DFT results

[transition-state theory on r²SCAN+rVV10] α-cristobalite SiO2(101) at a hydroxyl coverage of 4.9 nm⁻² (one OH per silanol Si), reaction O-Zr(NMe2)3* + N2H4 → O-Zr(NMe2)2(NHNH2)* + HNMe2 (co-reactant's ligand exchange; following O-H* + Zr(NMe2)4 → O-Zr(NMe2)3* + HNMe2; the grafted Zr is bonded to one O and one OH of the surface), 1.63 nm² supercell (remark: this method missed its lab check on barriers; a barrierless path may exist; the starting surface has a lower form): log10 of the first-order rate constant in s⁻¹ for barrier crossing from the adsorbed state at 100 °C = 5.7, log10 of the first-order rate constant in s⁻¹ for barrier crossing from the adsorbed state at 200 °C = 7.3, log10 of the first-order rate constant in s⁻¹ for barrier crossing from the adsorbed state at 300 °C = 8.3, log10 of the first-order rate constant in s⁻¹ for barrier crossing from the adsorbed state at 400 °C = 9.0